Computed values

[RPBE on rescaled r²SCAN geometries] molybdenum (Mo) (Im3̄m, cubic), unsupported 0.63-nm-thick nanosheet with (100) faces, made, thickness: 4 atomic layers, top-side adsorbate: ordered Cl at 10.1 atoms/nm², temperature: 300 K, transport direction: [011] (remark: not checked against measurements; the adsorbed atoms are so close that they probably repel and overlap; for the clean film: functionals differ widely on its moments): ballistic conductance relative to the clean film along the same crystal direction = 0.549
[PBEsol + non-self-consistent spin-orbit coupling on rescaled r²SCAN geometries] molybdenum monophosphide (MoP) (P6̄m2, hexagonal), unsupported 0.8-nm-thick nanosheet with (0001) faces, made, thickness 5 atomic layers, two Mo-terminated surfaces, plus an ordered top-side F adlayer, areal density 5.5 at./nm², T = 300 K, I ∥ [112̄0] (remark: not checked against measurements; for the clean film: functionals differ widely on its moments): ballistic conductance relative to the clean film along the same crystal direction = 0.673
[PBEsol on rescaled r²SCAN geometries] tantalum(III) nitride (TaN) (P6̄m2, hexagonal), unsupported 0.72-nm-thick nanosheet with (0001) faces, made, thickness 5 atomic layers, two Ta-terminated surfaces, plus an ordered top-side O adlayer, areal density 6.7 at./nm², T = 300 K, I ∥ [11̄00] (remark: not checked against measurements; a slightly lower magnetic state may exist; for the clean film: functionals differ widely on its moments): ballistic conductance relative to the clean film along the same crystal direction = 0.899
[DFT-r2SCAN] ruthenium monoaluminide (RuAl) (Pm3̄m, cubic), unsupported 2.95-nm-thick nanosheet with (110) faces, made, thickness: 14 atomic layers, top-side adsorbate: ordered H at 7.9 atoms/nm², temperature: 300 K, transport direction: [001] (remark: not checked against measurements; a slightly lower magnetic state may exist; for the clean film: magnetic here, unlike the bulk, perhaps spuriously; for the clean film: functionals differ widely on its moments): ballistic conductance relative to the clean film along the same crystal direction = 0.961
[RPBE on rescaled r²SCAN geometries] nickel monosilicide (NiSi) (Pnma, orthorhombic), unsupported 0.84-nm-thick nanosheet with (001) faces, made, atomic layers: 12, termination: Si on Ni (both surfaces), as-cut outer layer spacing: 0.59 Å, adsorbate: N (ordered, top surface), coverage: 5.9 atoms/nm², temperature: 300 K, current direction: [010] (remark: not checked against measurements; for the clean film: a slightly lower magnetic state may exist): ballistic conductance relative to the clean film along the same crystal direction = 0.997
[DFT-r2SCAN] Ir (Fm-3m), free-standing 1.09 nm thick (110) film, 8 atomic layers, with 9.5 O atoms/nm² adsorbed in an ordered layer on the top face, 300 K, current along [1-10] (remark: not checked against measurements; for the clean film: a lower magnetic state may have been missed; for the clean film: magnetic here, unlike the bulk, perhaps spuriously; for the clean film: functionals differ widely on its moments): ballistic conductance relative to the clean film along the same crystal direction = 0.909
[RPBE on rescaled r²SCAN geometries] cobalt monosilicide (CoSi) (P2₁3, cubic), unsupported 1.1-nm-thick nanosheet with (100) faces, made, 20 at. layers, each face Co/Si-term. and cut 0.87 Å above next Co/Si layer, ordered O(ads) on top face, 5.2 at./nm², T = 300 K, I ∥ lower-conductance in-plane <100> (remark: not checked against measurements; another spin state competes; for the clean film: functionals differ widely on its moments): ballistic conductance relative to the clean film along the same crystal direction = 0.731
[DFT-r2SCAN] Rh (Fm-3m), free-standing 1.1 nm thick (111) film, 5 atomic layers, with 8 Cl atoms/nm² adsorbed in an ordered layer on the top face, 300 K, current along [1-21] (remark: not checked against measurements; the adsorbed atoms are so close that they probably repel and overlap; for the clean film: magnetic here, unlike the bulk, perhaps spuriously; for the clean film: functionals differ widely on its moments): ballistic conductance relative to the clean film along the same crystal direction = 0.887